α-cristobalite SiO₂(101) surface with a single-silanol density of 4.9 nm⁻², reaction O-H* + CoCp2 → O-Co(C5H5)* + CpH (first ligand exchange), A = 1.63 nm² per surface cell
functional: r2SCAN+rVV10
transition-state interatomic distance of the H–C bond made in the reaction: 1.40 Å
transition-state interatomic distance of the Co–O bond made in the reaction: 1.93 Å
R(O-H) in the transition-state geometry, bond broken: 1.22 Å
TS bond length r(Co–C), shortest of 5 bonds broken in the reaction: 2.16 Å
TS bond length r(Co–C), longest of 5 bonds broken in the reaction: 3.43 Å
lower limit of the transition-state imaginary frequency: 1176 cm-1